| crystal | space group | system | theory | remark | result |
|---|---|---|---|---|---|
| TiCl4···SiH3N(CH3)2 reactant complex on the gas-phase ligand-exchange pathway to Ti(N(CH3)2)Cl3 + SiH3Cl | - | singlet state | r²SCAN-D4//ωB97X-D3(BJ) | not checked against measurements | relative enthalpy at 298 K (vs. separated reactants) -38.1 kJ/mol |
| m-hafnium dioxide | - | W_Hf center, total magnetic moment 1 μB for q = +1 and 2 μB for q = 0 | HISS | such values missed their lab check | Franck–Condon relaxation energy in charge state +1 after a vertical transition from charge state 0 1.04 eV; Huang–Rhys factor in charge state +1, starting from the geometry of charge state 0 19; effective phonon energy ħΩ in charge state +1, along the +1/0 configuration coordinate 48 meV; Franck–Condon relaxation energy in charge state 0 after a vertical transition from charge state +1 1.08 eV; Huang–Rhys factor in charge state 0, starting from the geometry of charge state +1 20; effective phonon energy ħΩ in charge state 0, along the +1/0 configuration coordinate 47 meV |
| amorphous SiO2 with 4.1×10¹⁴ OH/cm² | - | reaction WF6 → WF5* + F* at a full inhibitor layer of (dimethylamino)trimethylsilane (bound by SiMe3(NMe2) + H* → SiC3H9* + C2H7N; 2.8 per nm²), A = 1.45 nm² per cell | r²SCAN+rVV10 | not checked against measurements; one patch of a glass that a learned potential made; the slab has a lower form | reaction energy from the separated reactants to the adsorbed products 0.40 eV |
| aqueous cleavage of the Si-O bond of Si(CH3)2-O in the ring Si(CH3)2O(SiH2O)2 (a cluster model of a low-k organosilicate) by water | - | alternative associative route rather than the lowest found, in neat water with 3 additional explicit waters | r²SCAN-D4/SMD//B3LYP-D4 | this method missed its lab check | Gibbs energy of activation at 25 °C taken as the largest increase from the reactants or any preceding minimum 120.0 kJ/mol |
| e + Sn(SH)4 → SH + Sn(SH)3+ + 2e (dissociative ionization, gas phase) | - | - | CCSD(T)//ωB97X-D3(BJ) | not checked against measurements | thermodynamic threshold energy at 0 K 10.09 eV |
| an O vacancy in amorphous In-Zn oxide (In:Zn = 1:3) | - | mean over samples | DFT (r2SCAN) | a learned potential made the glass; not checked against measurements | migration energy for long-range transport measured from the global-minimum site, charge state +2 1.26 eV |
| 0.25 ML O(fcc)/Ir(111)-(2×2) | - | surface Ir atom (bonded to O and 9 Ir, and to S of the adsorbate; 1.1 Å below the adsorbate-free surface's top heavy atom; one of 3 alike) beside reacted COS (split into CO (on Ir) and S (on Ir)), areal coverage of 0.98 per square nanometer | r²SCAN ΔSCF on r²SCAN+rVV10 geometries | its lab check passed, but had no case like this; other products may be lower | Ir 4f7/2 BE (vs. EF, one-point calibration to experiment) 60.99 eV; Ir 4f7/2 binding energy shift relative to the substrate peak 0.18 eV; initial-state contribution to the Ir 4f7/2 core-level shift relative to the substrate peak 0.06 eV; relaxation contribution to the Ir 4f7/2 chemical shift with respect to the substrate peak 0.12 eV |
| WC | P-6m2 | interstitial Li | PBEsol on r²SCAN geometries | not checked against measurements | dissolution energy of Li, referenced to bulk Li 2.56 eV |
| bare Mo(110) | - | inhibitor layer of C6H6 (bound by C6H6 → C6H5* + ½ H2), 1.54 nm² cell, 0.7 molecules per nm² | r²SCAN+rVV10 | - | mean carbon-molybdenum bond length to the surface 2.37 Å; mean Bader (QTAIM) charge of a molecule's largest adsorbed fragment -1.17 e; change in the cell's dipole moment from the uninhibited surface (positive if its positive end points outward) 0.35 e Å |
| one Al adatom on unpassivated Si(100) with buckled Si–Si dimers in a p(2×2) arrangement | - | unreacted with the surface | rev-vdW-DF2 | the same calculation in r2SCAN+rVV10 missed its lab check | adatom binding energy Eb, free-atom reference (positive = bound) 2.94 eV |
| STHs (O-O peroxide defect, q = +2) in a-Ga-Zn-O (Ga/Zn = 2/1) | - | in a few-Å radius around an O site at the VB edge, original nearest neighbors Ga 1.85 Å, Zn 1.91 Å, Zn 1.94 Å | DFT (r2SCAN) | a learned potential made the glass; not checked against measurements, and a related check on crystals missed; one site in one model; the holes would rather be in the valence band | trap depth Ec − Et (0/+2) 2.45 eV; trap level Et − Ev (0/+2) -0.40 eV |
| wurtzite AlN alloyed with Be and Ti at 12.5% and 12.5% of the cation sites, respectively | - | zero external stress, random alloy modelled by one Al36Be6Ti6N48 SQS | hybrid DFT (HSE06) | this method missed its lab check | calculated band gap Eg (counting any defect levels) 3.01 eV |
| surface ring cyclo[CH2CH2CH2CH2CH2CH2CH2CH] on Si-terminated PtSi(011) (in the setting with b < a < c) | - | - | r²SCAN+rVV10//rev-vdW-DF2 | the same calculation in rev-vdW-DF2 missed its lab check | energy of formation from CH4(g) and H2(g) 5.06 eV |
| amorphous WO3 with 4.1 OH per nm² (a model of tungsten's native oxide) | - | reaction Hf(OtBu)4 → Hf(OtBu)3* + OtBu* (Hf(OtBu)4 = tetrakis(tert-butoxo)hafnium), 1.46 nm² cell, gas at 10 Pa | transition-state theory on HSE06-D3(BJ)//r²SCAN+rVV10 | r2SCAN+rVV10 missed its lab check on sticking probabilities; a higher saddle may lie on the way; one patch of a glass that a learned potential made; the product can fall back, so it assumes a further step that takes 1 s; with estimated vibrations | lg(r_net / s⁻¹) per site, competing pathways excluded, T = 150 °C 0.3; lg(r_net / s⁻¹) per site, competing pathways excluded, T = 250 °C -3.3; lg(r_net / s⁻¹) per site, competing pathways excluded, T = 350 °C -5.8; lg(r_net / s⁻¹) per site, competing pathways excluded, T = 450 °C -7.5 |
| adsorbed SiBrI2 on silicon-terminated MoSi2(10-11) (hexagonal polymorph) | - | - | rev-vdW-DF2 | this method missed its lab check; the surface itself rearranges | ΔE_form (ref. HBr(g), SiH4(g), HI(g), H2(g)) -3.40 eV |
| gas-phase silyl group transfer between TiCl4 and Si2H6 producing Ti(SiH3)Cl3 and SiH3Cl | - | - | ωB97X-D3(BJ) | - | interatomic distance R(Ti-Si) of the newly created bond in the first product 2.51 Å; MBO of the newly formed Ti–Si bond in product 1 0.97; partial atomic charge (Hirshfeld) on Ti in product 1 0.35 e; length of the new silicon–chlorine bond in the second reaction product 2.05 Å; BO_Mayer(Si–Cl) of the new bond in product 2 1.13; charge on the silicon centre in the second product by Hirshfeld partitioning 0.34 e |